Computed values

According to harmonic phonons (r²SCAN, with PBEsol+U's Born charges), tetragonal Ca26CrS27 (I4/mmm) has a min ω_opt(Γ) (r2SCAN, < 0 if imaginary) of 81 cm⁻¹, a highest zone-centre mode frequency from r²SCAN, neglecting LO–TO splitting of 326 cm⁻¹, a largest-magnitude imaginary frequency in the r2SCAN phonon spectrum (shown as negative, 0 if none) of 0 cm⁻¹, an upper limit of the r2SCAN phonon spectrum of 342 cm⁻¹, an avg. phonon freq. (DFT, r2SCAN) of 200 cm⁻¹ and an upper bound over lower bound of the lowest forbidden phonon frequency range (DFT-r2SCAN, 1 if there is none) of 1. According to r²SCAN, harmonic, tetragonal GaAl3(AsO4)4 (I-4) has a min ω_opt(Γ) (r2SCAN, < 0 if imaginary) of 38 cm⁻¹, a highest zone-centre mode frequency from r²SCAN, neglecting LO–TO splitting of 1003 cm⁻¹, a minimum r2SCAN phonon frequency at cell-doubling zone-boundary points (negative if imaginary) of 34 cm⁻¹, a largest-magnitude imaginary frequency in the r2SCAN phonon spectrum (shown as negative, 0 if none) of 0 cm⁻¹, an upper limit of the r2SCAN phonon spectrum of 1025 cm⁻¹ and an avg. phonon freq. (DFT, r2SCAN) of 455 cm⁻¹. According to r²SCAN, harmonic, tetragonal BaMo2As2 (I4/mmm) has a min ω_opt(Γ) (r2SCAN, < 0 if imaginary) of 80 cm⁻¹, a highest zone-centre mode frequency from r²SCAN, neglecting LO–TO splitting of 292 cm⁻¹, a minimum r2SCAN phonon frequency at cell-doubling zone-boundary points (negative if imaginary) of 44 cm⁻¹, a largest-magnitude imaginary frequency in the r2SCAN phonon spectrum (shown as negative, 0 if none) of -21 cm⁻¹ and an upper limit of the r2SCAN phonon spectrum of 292 cm⁻¹. At the r²SCAN+rVV10, harmonic level, orthorhombic Cs2PdPt2S4 (Fmmm) shows a min ω_opt(Γ) (r2SCAN, < 0 if imaginary) of 55 cm⁻¹, a highest zone-centre mode frequency from r²SCAN, neglecting LO–TO splitting of 382 cm⁻¹, a minimum r2SCAN phonon frequency at cell-doubling zone-boundary points (negative if imaginary) of 18 cm⁻¹, a largest-magnitude imaginary frequency in the r2SCAN phonon spectrum (shown as negative, 0 if none) of 0 cm⁻¹, an upper limit of the r2SCAN phonon spectrum of 382 cm⁻¹ and an avg. phonon freq. (DFT, r2SCAN) of 175 cm⁻¹.